| Crystal | Case | Theory | Remark | log10 of the uptake rate on Ru(0001) over that on H-terminated Si$_3$N$_4$ at 150 °C | log10 of the uptake rate on Ru(0001) over that on H-terminated Si$_3$N$_4$ at 250 °C | log10 of the uptake rate on Ru(0001) over that on H-terminated Si$_3$N$_4$ at 350 °C |
|---|---|---|---|---|---|---|
| bare Ru(0001) versus β-Si3N4(0001) with 6.0 Si-H and 6.0 NH per nm² | initial uptake of tricarbonyl(trimethylenemethane)ruthenium with no inhibitor, p$_{precursor}$ = 10 Pa | transition-state theory on optB88-vdW//r2SCAN+rVV10 (no better than guessing on published processes) | r2SCAN+rVV10 missed its lab check on sticking probabilities; first steps on ideal surfaces, not a film's selectivity; this approach missed its lab check on selectivity; uptake on H-terminated Si3N4 is rough; uptake on Ru(0001) may be too high | 18.2 | 15.8 | 14.1 |